Simulation summary

the reaction Si3H8* → SiH3SiHSiH3* + H* on Ni/Si-terminated NiSi(111) precovered with 1.9 (Cp) per nm², 1.54 nm² cell
functional: rev-vdW-DF2
remark: the saddle has no imaginary mode on a rigid slab; getting through the layer probably has a higher barrier
Si–H distance in the transition state, breaking bond: 1.84 Å
q_ads(TS), net Bader charge: -0.41 e
ΔE_ZPE‡ for the forward reaction: -0.09 eV

the reaction SiH3CH3* → SiH2CH3* + H* on Co/Si-terminated CoSi(100) precovered with 8.5 Cl per nm², 1.17 nm² cell
functional: rev-vdW-DF2
remark: the surface itself rearranges
Si–H distance in the transition state, breaking bond: 2.35 Å
absolute value of the transition-state imaginary frequency, frozen slab: 509 cm^-1
q_ads(TS), net Bader charge: 0.05 e
ΔE_ZPE‡ for the forward reaction: -0.03 eV

the reaction Si3H8* + I* → SiH3SiH2SiH2* + HI* on Si-terminated hexagonal MoSi2(10-11)
functional: rev-vdW-DF2
remark: the surface itself rearranges; the barrier may be too low, as DFT didn't follow the whole path
Si–H distance in the transition state, breaking bond: 2.24 Å
H–I distance in the transition state, forming bond: 1.75 Å
absolute value of the transition-state imaginary frequency, frozen slab: 106 cm^-1
q_ads(TS), net Bader charge: -0.13 e
ΔE_ZPE‡ for the forward reaction: -0.07 eV

dissociation of adsorbed Si3H8 into adsorbed SiH3SiH2SiH2 and adsorbed H on the Si-terminated (111) surface of CoSi2 precovered with 4.0 cyclopentadienyl (Cp) per nm², 1.49 nm² cell
functional: rev-vdW-DF2
remark: the layer has a lower arrangement that the search missed
Si–H distance in the transition state, breaking bond: 1.86 Å
absolute value of the transition-state imaginary frequency, frozen slab: 634 cm^-1
q_ads(TS), net Bader charge: -0.17 e
ΔE_ZPE‡ for the forward reaction: -0.12 eV